First-principles data

Calculations on Cs4Na2Li2TeSe3 [Fmm2] with WC yield a calculated minimum direct band gap of 2.350 eV. Calculations on KBeAs [P-6m2] (on the lattice of KBeP) with vdW-DF2 yield a calculated minimum direct band gap of 0.803 eV.